Computed values

An O atom (bonded to 1 In, 1 Ga and 1 Zn; 2.86 Å from the defect) at an O vacancy holding one H (charge -1; as H on metal; the missing O was bonded to 1 In and 2 Ga; nearest metals Ga at 1.6 Å, In at 2.1 Å, Ga at 2.5 Å, Zn at 3.4 Å and In at 3.5 Å) in a-InGaZnO4 at a low density of 5.53 g/cm³ was studied in r2SCAN (remark: such values missed their lab check; a learned potential made the glass; metals trap two of the electrons, and in HSE06 such forms are almost never as stable as charge +1; includes a lasting rearrangement of the glass), where its quadrupole coupling C_Q of ¹⁷O equals 5.18 MHz and its field-gradient asymmetry η equals 0.68.